DFT results

1. Ba4ZnCd (space group Cmmm), -3% biaxial strain in the (001) plane: r2SCAN density of states within about 0.2 eV of the Fermi level 1.016 states/eV per atom, energy relative to the unstrained cell 8.302 meV/atom, mean in-plane stress, positive in tension -1.014 GPa
2. IrNbTa2 (space group Ama2): PBEsol density of states within about 0.2 eV of the Fermi level 0.538 states/eV per atom, shear modulus (Hill average) 124.0 GPa, Young's modulus (Hill average) 320.1 GPa, Poisson's ratio (Hill average) 0.290, longitudinal speed of sound in a polycrystal 5.112 km/s, transverse speed of sound in a polycrystal 2.777 km/s
3. Pd2Ti (space group I4/mmm): r²SCAN+D3(BJ)-ATM density of states within about 0.2 eV of the Fermi level 0.646 states/eV per atom, mean Fermi velocity 3.296 10⁵ m/s
4. AlGa4PSb4 (space group R3m): mBEEF density of states within about 0.2 eV of the Fermi level 0.033 states/eV per atom